| Formula | Case | Method | Remark | Effective co-ordination number of potassium | Maximum K displacement from the ideal position [Å] | Mean bond distance around Ti [Å] | d<sub>min</sub> of Ti bonds [Å] | Effective co-ordination number of titanium | Maximum Ti displacement from the ideal position [Å] |
|---|---|---|---|---|---|---|---|---|---|
| perovskite BaTiO3 with 1 K for Ba and 1 Nb for Ti in 8 formula units | one quasi-random cell, stress-free, space group Cm | r²SCAN+rVV10 | not checked against measurements | 11.9 | 0.10 | 1.948 | 1.839 | 5.1 | 0.23 |